{"compound": "Zr2NiIr", "space_group": "Pmn21", "system": "193Ir Mössbauer spectrum", "method": "DFT-r2SCAN", "Ir IS vs. Ir metal [mm/s]": 2.57}